DFT results

Compound; System; Theory; Remark; Ionization potential [eV]
CrGeTe3; sheet, +1.2% biaxial strain in its plane; DFT (PBEsol); -; 5.0
CoOCl; nanosheet; rSCAN; -; 6.3
MoSe2; nanosheet, using the MoS2 cell parameters; DFT (PBEsol); -; 5.2
Bi3AsSe6; sheet, +2.4% uniaxial strain along a shortest lattice vector; PBE0@PBE; doubtful; 6.6
SnSSe; sheet, -0.75% uniaxial strain in its plane, at right angles to a shortest lattice vector; PBEsol+D3(BJ); doubtful; 6.4
GeBi2Te4; nanosheet, +1% uniaxial strain along the shortest lattice vector; SCAN; doubtful; 4.8
In2AlGaSe2Te2; nanosheet; DFT (PBE); doubtful; 5.6
HfSSe; nanosheet, isotropic in-plane strain of +0.8%; DFT-LDA; -; 5.9
InSbSe3; sheet; DFT (PBEsol); doubtful; 5.3
MnBi2Se2Te2; nanosheet; r2SCAN meta-GGA; -; 5.5
GaSBr; nanosheet, isotropic in-plane strain of +0.5%; PBE0@PBE; -; 7.3
HfZrS4; nanosheet, +1.2% uniaxial strain along the shortest lattice vector; DFT-LDA; -; 6.6